Computed values

NiCeN (space group P4_2/mmc) by r²SCAN => maximum local moment m_max 0.71 μ_B, saturation magnetic polarisation J_s 0.00 T, absolute value of the spin polarization at E_F 0.0 %, energy by which FM order is favored over the best competing order -9 meV per magnetic atom